When the band of the O-H stretch of weakly hydrogen-bonded OH bonded to Si (one mode per cell) at the reacting site after the step O-H* + Ru(EtCp)(dmpd) → O-Ru(dmpd)* + EtCpH (dmpd = 2,4-dimethylpentadienyl) on (101)-oriented alpha-cristobalite SiO₂ with 4.9 Q3 Si-OH surface sites per nm² (1.6 nm² per periodic cell) is calculated with r2SCAN+rVV10 (remark: such values missed their lab check in r2SCAN+rVV10; the product may have lower forms; rough for a hydrogen-bonded group), the ν_anh (Morse estimate) is 3156 1/cm. When Sn on Si's site next to Te on Si's site in diamond cubic Si (space group Fd-3m) (charge +1, spin 1/2, about C3v symmetry, nucleus: Si with 3 Si at 2.33 to 2.34 Å and 1 Te at 2.63 Å, with the most spin, mean of 3 alike) is calculated with r2SCAN on HSE06 geometries (remark: probably depends on the cell's size), the spin-up minus spin-down electron count in the atom's Voronoi cell is 0.098 electrons. When a surface O atom (bonded to Si, and to Si of the adsorbate; level with the adsorbate-free surface's top heavy atom) beside the adsorbed product of the step O-H* + SiH3(NiPr2) → O-SiH3* + HNiPr2 on OH-terminated 4H-SiC(0001) (one OH per surface Si atom) (areal coverage of 1.02 per square nanometer) is calculated with r2SCAN ΔSCF on r2SCAN+rVV10 geometries (remark: its lab check passed, but had no case like this; an idealized termination; the product may have lower forms), the BE(O 1s) relative to E_vac of the surface prior to adsorption (single-line experimental calibration) is 536.48 eV. We ran ωB97M-V/SMD//B3LYP-D4 on the aqueous cleavage of the Si-O bond of Si(OH)F2-OH by water (helped by H3PO4) (3 further explicit waters, etchant at 1 mol/L, associative path) (remark: this method missed its lab check; in ωB97M-V/SMD it lies below a neighboring minimum, so is no barrier from that side) and found that its Gibbs free energy change at 25 °C from the isolated reactants to the third transition state (transfer of hydrogen) is 25.4 kJ/mol.